[ωB97M-V//r2SCAN+rVV10] SiMe2(NMe2)2 adsorbed on dried amorphous SiO2, with strained, exposed Si and 1.4 free OH per nm², coverage 0.69 per nm², intact (remark: the same calculation in r2SCAN+rVV10 missed its lab check; one small patch, and a learned potential made the glass; the surface is metastable, as it has a lower form): adsorption energy E_ads (negative = exothermic) = -1.97 eV
[RPBE//rev-vdW-DF2] atomic F adsorbed on Si-terminated MnP-type RhSi(011) (axes b < a < c) (remark: the same calculation in rev-vdW-DF2 missed its lab check): E_ads (negative if bound) = -5.09 eV, E_form using HF gas and H2 gas as references = -1.41 eV
[optB88-vdW//rev-vdW-DF2] chd adsorbed on Ru/Si-terminated CsCl-type RuSi(110), chd: 1,3-cyclohexadiene (remark: the same calculation in rev-vdW-DF2 missed its lab check): E_ads (negative if bound) = -1.41 eV, E_form using CH4 gas and H2 gas as references = 5.09 eV
[RPBE-D3//r2SCAN+rVV10] pyridine adsorbed on fluorinated monoclinic HfO2(-111), with 18.3 F per nm², coverage 0.76 per nm², intact (remark: not checked against measurements; the surface is metastable, as it has a lower form; a bond of the surface opens): adsorption energy E_ads (negative = exothermic) = -1.06 eV
[vdW-DF2] octafluorocyclobutane adsorbed on bare Co(0001), coverage 1.19 per nm², intact (remark: the same calculation in r2SCAN+rVV10 missed its lab check): adsorption energy E_ads (negative = exothermic) = -0.31 eV
[RPBE-D3//r2SCAN+rVV10] Zr(NEtMe)4 adsorbed on Si0.5Ge0.5(100)-(2×1), with one Cl on each dimer atom, coverage 0.41 per nm², intact (remark: not checked against measurements; the gap nearly closes, so it's sensitive to the cell and method; one random arrangement of the alloy): adsorption energy E_ads (negative = exothermic) = -0.61 eV
[r2SCAN+rVV10//rev-vdW-DF2] Mo(CO)6 on the (110) surface of molybdenum (remark: the same calculation in rev-vdW-DF2 missed its lab check): E_ads (negative if bound) = -5.26 eV, formation energy (reference phases: Mo(s), CH4(g), H2O(g), H2(g)) = 7.90 eV
[rev-vdW-DF2//r2SCAN+rVV10] atomic N adsorbed on β-Si3N4(0001) with 6.0 F and 6.0 NH per nm², coverage 0.67 per nm² (remark: not checked against measurements; a bond of the surface opens): adsorption energy E_ads (negative = exothermic) = -1.68 eV, E_ads (vs. ½ N2) = 3.48 eV
[vdW-DF2] HfCl4(ads) on clean Ru(10-10), coverage 1.09 per nm², intact (remark: the same calculation in r2SCAN+rVV10 missed its lab check): adsorption energy E_ads (negative = exothermic) = -2.40 eV
[vdW-DF2] H atom adsorbed on the clean Rh(111) surface, coverage 1.01 per nm² (remark: the same calculation in r2SCAN+rVV10 missed its lab check): adsorption energy E_ads (negative = exothermic) = -2.66 eV, E_ads (vs. ½ H2) = -0.21 eV
[optB88-vdW//rev-vdW-DF2] AlClI2 adsorbed on Al/Co-terminated CoAl(110) (remark: the same calculation in rev-vdW-DF2 missed its lab check; an adsorbate has partly split; some starts fell apart, so it may be short-lived): E_ads (negative if bound) = -3.33 eV, formation energy (reference phases: Al(s), HCl(g), HI(g), H2(g)) = -6.38 eV
[RPBE-D3//r2SCAN+rVV10] benzene adsorbed on amorphous Al2O3 with 7.2 OH per nm², coverage 0.90 per nm², intact (remark: not checked against measurements; one small patch, and a learned potential made the glass; the surface is metastable, as it has a lower form): adsorption energy E_ads (negative = exothermic) = -0.71 eV
[r2SCAN+rVV10] ZrCp(NMe2)3 adsorbed on Ir(111), with a quarter layer of O in fcc hollows (2×2), coverage 0.98 per nm², intact (remark: not checked against measurements): adsorption energy E_ads (negative = exothermic) = -2.47 eV
[optB88-vdW//rev-vdW-DF2] Al(CH3)2Cl adsorbed on Al-terminated θ-CuAl2(001) precovered with 2.2 acac per nm², 1.83 nm² cell, acac: acetylacetonate (remark: the same calculation in rev-vdW-DF2 missed its lab check on clean surfaces; the surface itself rearranges; the layer has a lower arrangement that the search missed): E_ads (negative if bound) = -1.79 eV
[RPBE-D3//r2SCAN+rVV10] adsorbed MoF6 on an isolated S-deficient MoS2 monolayer, one out of every 16 upper-face S atoms being absent, coverage 0.72 per nm², intact (remark: not checked against measurements; the gap nearly closes, so it's sensitive to the cell and method): adsorption energy E_ads (negative = exothermic) = -0.44 eV
[r2SCAN+rVV10//rev-vdW-DF2] SiHCl3 adsorbed on Si-terminated tetragonal MoSi2(112) precovered with 12.1 O per nm², 1.24 nm² cell (remark: the same calculation in rev-vdW-DF2 missed its lab check on clean surfaces; the surface itself rearranges; the layer has a lower arrangement that the search missed; may include a further rebuilding of the surface): E_ads (negative if bound) = -0.56 eV
[r2SCAN+rVV10] NO(ads) on clean Cu(111), coverage 1.14 per nm², intact (remark: this method missed its lab check): adsorption energy E_ads (negative = exothermic) = -1.29 eV
[r2SCAN+rVV10] AlMe3 adsorbed on bare θ-TaN(0001), ending in Ta, coverage 1.12 per nm², intact (remark: this method missed its lab check; counts from the monomer, though the vapour can be largely dimers; the surface is metastable, as it has a lower form; at best metastable, as a reacted form is lower in r2SCAN+rVV10): adsorption energy E_ads (negative = exothermic) = -2.59 eV
[ωB97M-V//r2SCAN+rVV10] WOCl4 adsorbed on bare anatase TiO2(101), coverage 0.86 per nm², intact (remark: not checked against measurements; partly dissociated, with a bond stretched by over 18%; at best metastable, as a reacted form is lower in r2SCAN+rVV10): adsorption energy E_ads (negative = exothermic) = -1.82 eV
[CCSD(T)-corrected RPA+rSE//r2SCAN+rVV10] Si(100)-(2×1) with one NH2 and one H on each dimer (NH2 all on the same side of the row) and adsorbed AlCl3, coverage 0.85 per nm², intact (remark: not checked against measurements; counts from the monomer, though the vapour can be largely dimers): adsorption energy E_ads (negative = exothermic) = -2.09 eV
[optB88-vdW//rev-vdW-DF2] SiBr3N(CH3)2 adsorbate on TaSi2(10-12), Si-terminated (remark: the same calculation in rev-vdW-DF2 missed its lab check): E_ads (negative if bound) = -0.92 eV, formation energy with respect to gaseous CH4, NH3, SiH4, HBr and H2 = -1.99 eV
[rev-vdW-DF2] Si2H6 on Ni/Si-terminated NiSi(111) in the presence of preadsorbed silicon (2.6 × 10¹⁴ atoms/cm²), 1.16 nm² cell (remark: this method missed its lab check on clean surfaces): E_ads (negative if bound) = -0.39 eV
[RPBE-D3//r2SCAN+rVV10] N2H4/AlN(0001) with NH2 and NH3 on the top-layer Al atoms in a 3:1 ratio, coverage 1.00 per nm², intact (remark: not checked against measurements; the slab has an unscreened polarization field): adsorption energy E_ads (negative = exothermic) = -0.36 eV
[RPBE-D3//r2SCAN+rVV10] C2H6 on F-terminated monoclinic ZrO2(-111), 18.0 F per nm², coverage 0.75 per nm², intact (remark: not checked against measurements; the surface is metastable, as it has a lower form): adsorption energy E_ads (negative = exothermic) = -0.23 eV
[rev-vdW-DF2] trisilylamine adsorbed on bare CoSi2(111), ending in a Si-Co-Si trilayer, coverage 0.91 per nm², intact (remark: not checked against measurements; at best metastable, as a reacted form is lower in r2SCAN+rVV10): adsorption energy E_ads (negative = exothermic) = -0.54 eV
[r2SCAN+rVV10] MeOH adsorbed on Ge(100)-(2×1), with one OH and one H on each dimer, and every OH on the same side of the row, coverage 0.78 per nm², intact (remark: not checked against measurements): adsorption energy E_ads (negative = exothermic) = -0.78 eV
[RPBE-D3//r2SCAN+rVV10] HNMe2 adsorbed on a free monolayer of WS2, coverage 0.72 per nm², intact (remark: not checked against measurements): adsorption energy E_ads (negative = exothermic) = -0.39 eV
[vdW-DF2] SiMe2Cl2 adsorbed on bare W(110), coverage 0.88 per nm², intact (remark: the same calculation in r2SCAN+rVV10 missed its lab check; at best metastable, as a reacted form is lower in r2SCAN+rVV10): adsorption energy E_ads (negative = exothermic) = -0.42 eV
[RPBE//rev-vdW-DF2] adsorbed Al(N(CH3)2)2Cl on the Al–Sc-terminated (111) surface of Al3Sc (remark: the same calculation in rev-vdW-DF2 missed its lab check): E_ads (negative if bound) = -0.58 eV, energy of formation from Al(s), CH4(g), NH3(g), HCl(g) and H2(g) = 2.61 eV
[rev-vdW-DF2] atomic Cl adsorbed on Si/Ti-terminated C54-TiSi2(131) (axes a < b < c) (remark: this method missed its lab check): E_ads (negative if bound) = -4.29 eV, E_form using HCl gas and H2 gas as references = -2.01 eV
[r2SCAN+rVV10] SiH4-adsorbed hydroxylated wurtzite ZnO(0001) slab with 5.6 bridging OH/nm², coverage 0.92 per nm², intact (remark: not checked against measurements; the slab has an unscreened polarization field; at best metastable, as a reacted form is lower in r2SCAN+rVV10; a bond of the surface opens): adsorption energy E_ads (negative = exothermic) = -0.86 eV